Calculated properties

a single Pt adatom on Co(0001) under 1.5% of biaxial compression; r2SCAN+rVV10 (remark: this method missed its lab check on metal adatoms); adsorption energy from the free atom (negative if bound): -5.305 eV
single platinum adatom on titanium (0001) subjected to 1.5% in-plane biaxial compression; r2SCAN+rVV10 (remark: this method missed its lab check on metal adatoms); adsorption energy from the free atom (negative if bound): -7.201 eV
single Au adatom on clean RuAl(110); r2SCAN+rVV10 (remark: this method missed its lab check on metal adatoms; the program warned about an electronic state; the slab's magnetism may be an artefact); adsorption energy from the free atom (negative if bound): -3.672 eV
single Cr atom adsorbed on Cu(100); GGA-PBEsol (remark: the same calculation in r2SCAN+rVV10 missed its lab check on metal adatoms); adsorption energy from the free atom (negative if bound): -2.674 eV
a single Pt adatom on Au(111) under 3% of biaxial compression; GGA-PBEsol (remark: the same calculation in r2SCAN+rVV10 missed its lab check on metal adatoms); adsorption energy from the free atom (negative if bound): -4.226 eV
isolated Co adatom on Mo(110) with 25% Pt in the top layer; r2SCAN+rVV10 (remark: this method missed its lab check on metal adatoms; functionals disagree on its spin; the added element's arrangement is assumed); adsorption energy from the free atom (negative if bound): -4.276 eV
a single Au adatom on Ru(0001) under 1.5% of biaxial tension; RPBE (remark: the same calculation in r2SCAN+rVV10 missed its lab check on metal adatoms); adsorption energy from the free atom (negative if bound): -2.790 eV
isolated Ru adatom on Ta(110) with 25% Co in the top layer; r2SCAN+rVV10 (remark: this method missed its lab check on metal adatoms; the adatom is metastable, as it's lower once it enters or rearranges the surface; it's partly embedded in the top layer; the slab's magnetism may be an artefact; the added element's arrangement is assumed); adsorption energy from the free atom (negative if bound): -6.649 eV
lone Pt adatom on biaxially stretched single-layer MoS$_{2}$ (1.5% tensile strain); r2SCAN+rVV10 (remark: this method missed its lab check on metal adatoms); adsorption energy from the free atom (negative if bound): -3.218 eV
isolated Bi adatom on a 1T-ZrS$_{2}$ monolayer; rev-vdW-DF2 (remark: the same calculation in r2SCAN+rVV10 missed its lab check on metal adatoms); adsorption energy from the free atom (negative if bound): -1.068 eV
a single P adatom on bare β-Mo2N(001); r2SCAN+rVV10 (remark: not checked against measurements; the slab's magnetism may be an artefact); adsorption energy from the free atom (negative if bound): -5.884 eV
single aluminum adatom on aluminum (111) with lead on a quarter of the top-layer lattice sites; GGA-PBEsol (remark: the same calculation in r2SCAN+rVV10 missed its lab check on metal adatoms; the adatom is metastable, as it's lower once it enters or rearranges the surface; the added element's arrangement is assumed); adsorption energy from the free atom (negative if bound): -3.084 eV